{"compound": "Pca2_1 ZrO2 (001) slab in vacuum (6 cation layers)", "system": "polar along c, added F⁻/H⁺ ion pairs at 1 per 27 Å² cell, anion on the positive face and cation on the negative", "method": "r²SCAN+rVV10", "remark": "the same calculation in HSE06 missed its lab check; sensitive to the arrangement of H; the k-mesh can miss a band edge", "ionisation energy (from the bulk band edge, polarization's positive face) [eV]": 6.59, "ionisation energy (from the bulk band edge, polarization's negative face) [eV]": 6.82}
{"compound": "a free-standing (011) film of 8 cation layers cut from polar orthorhombic (Pca21) Hf0.5Zr0.5O2", "system": "polar axis c, Hf and Zr in alternate planes, with 1 × (O replaced by 2 Cl) on each face per 37 Å² cell, faces named by its polarization as cut", "method": "r²SCAN+rVV10", "remark": "not checked against measurements; the film left that phase as it relaxed, and what it became depends on the search; the k-mesh can miss a band edge", "ionisation energy (polarization's positive face) [eV]": 8.22, "ionisation energy (polarization's negative face) [eV]": 8.30, "electron affinity (polarization's positive face) [eV]": 4.27, "electron affinity (polarization's negative face) [eV]": 4.35, "calculated band gap (counting any surface states) [eV]": 3.95}
{"compound": "a free-standing (011) film of 5 cation layers cut from non-polar orthorhombic (Pbcn) HfO2", "system": "indexed on a 4.9 × 5.7 × 5.2 Å cell, bare", "method": "HSE06 on r²SCAN+rVV10 geometries", "remark": "not checked against measurements; it may have no barrier to the lower form; only metastable; the k-mesh can miss a band edge", "ionisation energy (mean of both faces) [eV]": 7.36, "electron affinity (mean of both faces) [eV]": 1.85, "calculated band gap (counting any surface states) [eV]": 5.50}